First-principles data

Formula  Symmetry  Theory  Result
Ta₇Co₆  R3̄m  DFT (r2SCAN)  total magnetic moment per atom 0.1 μ_B/atom
RbIrIO₆  P312  DFT (r2SCAN)  average electron effective mass 7.20 m_e
Na₂AmS₃  C2/m  DFT (r2SCAN)  average Na Bader charge 0.86 e; average Am Bader charge 1.80 e; average S Bader charge -1.18 e
La₂Pt₄As₃P  P4̄m2  DFT (r2SCAN)  ε2 at 0.5 eV excluding the intraband (Drude) term 43; ε2 at 0.75 eV excluding the intraband (Drude) term 35; ε2 at 1 eV excluding the intraband (Drude) term 31; ε2 at 1.25 eV excluding the intraband (Drude) term 23; ε2 at 1.5 eV excluding the intraband (Drude) term 14; ε2 at 2 eV excluding the intraband (Drude) term 14
Y₂NbPt₃Ge₄  P4̄m2  DFT (r2SCAN)  4s-projected electron count per Ge site in the occupied bands 1.4; normalized first moment of the occupied Ge 4s projected density of states about EF -9.43 eV; 4p-projected electron count per Ge site in the occupied bands 2.9; normalized first moment of the occupied Ge 4p projected density of states about EF -3.92 eV
C₈H₁₂NNaO₁₀  P1̄  r2SCAN+rVV10  B/G 2.74; speed of sound (longitudinal) 4.32 km s⁻¹; speed of sound (transverse waves) 2.14 km s⁻¹; average speed of sound 2.40 km s⁻¹; characteristic Debye temperature Θ 340 K; κL,min 1.1 W/m-K
Sr₃In₄Sn₄  Immm  DFT (r2SCAN)  mean Bader atomic volume of strontium 22.2 Å^3; mean Bader atomic volume of indium 29.7 Å^3; mean Bader atomic volume of tin 38.7 Å^3
CaNi3(P2O7)2  P21/c  r2SCAN+U  B/G 1.85; speed of sound (longitudinal) 7.00 km s⁻¹; speed of sound (transverse waves) 3.92 km s⁻¹; average speed of sound 4.37 km s⁻¹; characteristic Debye temperature Θ 585 K; κL,min 1.7 W/m-K